{"formula": "Pb2MnB2O6", "sg": "C2/m", "xc": "r²SCAN+U", "electron mass (at 4° from the normal to the bc plane) [m_e]": 0.37, "electron mass (at 4° from c) [m_e]": 0.58, "electron mass (along b) [m_e]": 0.71}
{"formula": "KAcCu2H6", "sg": "C2/c", "xc": "r²SCAN + SOC", "valence spin splitting [meV]": 0.00, "valence spin splitting coefficient α [eV Å]": 0.00, "conduction spin splitting [meV]": 0.00, "conduction spin splitting coefficient α [eV Å]": 0.00}
{"formula": "AuAgSb4", "sg": "P2/m", "xc": "r²SCAN+rVV10", "absorption of a small sphere in water (400 to 700 nm) [μm²/μm³]": 5.7, "absorption of a small sphere in water (700 to 1350 nm) [μm²/μm³]": 2.1}
{"formula": "HoSI", "sg": "Pmmn", "xc": "r²SCAN+rVV10", "electrons per atom (filled shells, Ho 5d)": 1.8, "electrons per atom (filled shells, S 3p)": 4.7, "band centre from the valence band top (filled shells, S 3p) [eV]": -1.98, "electrons per atom (filled shells, I 5p)": 5.3, "band centre from the valence band top (filled shells, I 5p) [eV]": -1.22}